Calculated properties

Q: What does r2SCAN on HSE06 geometries give for F on O's site next to F on O's site in θ-Al2O3 (C2/m) (charge +1, spin 1/2, on the O site with 3 Al at a mean 1.83 Å and the O site with 3 Al at a mean 1.79 Å, about C1 symmetry, nucleus: O with 4 Al at 1.79 to 2.00 Å, 3.27 Å from the atom with the most spin) (remark: this charge is never the stable one)?
A: The ¹⁷O quadrupolar coupling constant C_Q is -0.97 MHz and the spin density integrated over the atom's Voronoi cell is 0.042 electrons.

Q: What does HISS give for a calcium dopant on a gallium site complexed with a beryllium dopant on a gallium site (Ca(Ga)–Be(Ga)) in gallium mononitride (spin-polarized, total moment 0 μB at charge state 0 and 1 μB at charge state -1) (remark: the carrier changes its orbital on the way; one vibration describes it poorly; from an extrapolated curve; such barriers missed their lab check, and real ones can be far lower)?
A: The classical activation energy for electron capture at charge 0, from the CC diagram is 0.15 eV, the electron capture barrier from Marcus theory (initial charge state 0) is 0.00 eV and the Marcus-theory energy barrier to hole capture, initial charge -1 is 0.34 eV.

Q: What does r2SCAN+rVV10//rev-vdW-DF2 give for Ni(CH2CHCH2)2* → Ni(CH2CHCH2)* + CH2CHCH2* on Al/Ni-terminated NiAl(110) with 22.4 Ni/nm² preadsorbed (surface cell area 0.94 nm²) (remark: the same calculation in rev-vdW-DF2 missed its lab check on clean surfaces' barriers; the barrier may be too high, as the path starts above the reactants' lowest state; the saddle has no imaginary mode on a rigid slab; the surface itself rearranges; may include the slab's own magnetism; the layer rearranges into a higher form than its reference, and a lower one may exist; the saddle is mainly another motion than the bond's breaking)?
A: The transition-state energy relative to the gas-phase reactant is -3.17 eV.

Task: estimate the transition-state theory on PBEsol with r2SCAN+rVV10's prefactor result for an isolated H adatom on Nb(110) (remark: the same calculation in r2SCAN+rVV10 missed its lab check on barriers).
Answer: per-path rate constant for hopping in the lowest-barrier direction at 25 °C 2e+08 s⁻¹, per-path rate constant for hopping in the lowest-barrier direction at 100 °C 1.9e+09 s⁻¹, per-path rate constant for hopping in the lowest-barrier direction at 250 °C 2.6e+10 s⁻¹ and per-path rate constant for hopping in the lowest-barrier direction at 400 °C 1.1e+11 s⁻¹

Q: What does PBEsol with a finer k-mesh on r2SCAN+rVV10 geometries give for a shorted FeCAP made of (001)-oriented Pca21 Hf0.5Zr0.5O2 and Mo(110) electrodes (8 cation planes thick, ordered alloy, bcc Mo strained to fit the film, abrupt single-domain model, polarization counted from cubic fluorite, with Sc in place of all the outermost cations and 1/2 O removed for each outermost cation at its top interface, at the bottom electrode) (remark: the same calculation in r2SCAN+rVV10 missed its lab check; includes any change in the interface's bonding)?
A: The electron barrier with polarization pointing away from the electrode minus that with it pointing toward the electrode is 0.00 eV.

Q: What does ωB97X-D3(BJ) give for the oxidative addition of N2H4 at the Rh centre of Rh(Me-amd)(CO)2 in the gas phase to yield Rh(Me-amd)(NH2)2(CO)2 (Me-amd: N,N'-dimethylacetamidinate) (remark: spin-contaminated)?
A: The ΔS‡(298 K, 1 bar) relative to separated reactants on the singlet surface is -184.6 J/(mol K) and the ZPE contribution to ΔH‡ relative to the separated reactants on the singlet surface is -3.2 kJ mol⁻¹.

Task: estimate the r²SCAN result for heavily Ta-doped ZnO (P6₃mc) at a doping level of 5.9×10²⁰ cm⁻³ (1.39% of Zn replaced) (ordered doping, neutral 3m-symmetry centers, lattice parameters constrained to undoped r2SCAN values, excluding spin-orbit coupling) (remark: not checked against measurements; another form is close in energy, and other methods may prefer it).
Answer: centre of the Ta d level in the conduction band measured from the top of the valence band 3.85 eV, bottom of the Ta d level in the conduction band, measured from the valence band maximum 3.46 eV, E_max(Ta d level in CB) − E_v 4.20 eV, fractional occupancy f of the Ta d resonance in the conduction band 0.0 % and weight on the Ta site of the Ta d level in the CB 37 %

Q: What does r2SCAN+rVV10 give for the band of the O-H stretch of weakly hydrogen-bonded OH bonded to Ga (one mode per cell) at the reacting site before the step O-SiH2(NHtBu)* + H2O → O-SiH2(OH)* + tBuNH2 (earlier: SiH2(NHtBu)2 binds at O-H and loses NHtBu as tBuNH2) on a-InGaZnO4 surface at a coverage of 6.9 OH/nm² (cell area 1.2 nm²) (remark: such values missed their lab check in r2SCAN+rVV10; one small patch, and a learned potential made the glass)?
A: The harmonic vibrational frequency is 3817 1/cm and the harmonic frequency with H replaced by D is 2778 1/cm.